DFT results

crystal & symmetry & functional & volume per atom [Å³ per atom] \\
\hline
ordered Mg0.25Zn0.75O & No. 156 & PET-OMat-S (machine-learned potential) & 12.4 \\